DFT results

We ran r²SCAN with semicore states on an In atom (bonded to 6 O at 2.06 to 2.36 Å) in InGaZnO4 (amorphous, quench rate = 3 K/ps) (defect-free quenched configuration #3) (remark: such values missed their lab check, which had only other elements; a learned potential made the glass; the sign means little, as η is near 1) and found that its nuclear quadrupole interaction constant C_Q(¹¹⁵In) is 166 MHz.
We ran HSE06 on r²SCAN geometries on an In atom (bonded to 5 O at 2.06 to 2.33 Å) in amorphous In-Ga mixed oxide with a molar In-to-Ga ratio of 3:1 (defect-free quenched configuration #4) (remark: such values missed their lab check, which had only other elements; a learned potential made the glass) and found that its nuclear quadrupole interaction constant C_Q(¹¹⁵In) is 421 MHz.
We ran r²SCAN on an In atom (bonded to 5 O; 3.46 Å from the defect) at interstitial H (charge -1; as H on metal; nearest metals Ga at 1.5 Å, In at 2.3 Å, In at 2.9 Å, In at 3.1 Å and In at 3.3 Å) in In-Ga-Zn oxide (amorphous, 2:1:1 metal atomic ratio) (remark: such values missed their lab check, which had only other elements; a learned potential made the glass; usually not the lowest form at this charge; includes a lasting rearrangement of the glass) and found that its nuclear quadrupole interaction constant C_Q(¹¹⁵In) is -308 MHz and its asymmetry parameter of the nuclear quadrupole interaction is 0.54.
When an In atom (bonded to 6 O at 2.09 to 2.43 Å) in In-Ga-Zn oxide (amorphous, 10:1:1 metal atomic ratio) (defect-free quenched configuration #2) is calculated with LAK on r²SCAN geometries (remark: such values missed their lab check, which had only other elements; a learned potential made the glass), the nuclear quadrupole interaction constant C_Q(¹¹⁵In) is 189 MHz.
We ran r²SCAN on an In atom (neighbours O at 2.05, 2.09, 2.14, 2.18 and 2.32 Å; nearest metal Zn at 2.99 Å; 2.54 Å from the defect) at an O vacancy (charge +2; the missing O was bonded to 3 In and 1 Zn; nearest metals Zn at 2.1 Å, In at 2.2 Å, In at 2.5 Å, In at 2.7 Å and Zn at 3.4 Å) in amorphous In-Zn mixed oxide with a molar In-to-Zn ratio of 1:1 (remark: such values missed their lab check, which had only other elements; a learned potential made the glass) and found that its nuclear quadrupole interaction constant C_Q(¹¹⁵In) is -260 MHz and its asymmetry parameter of the nuclear quadrupole interaction is 0.70.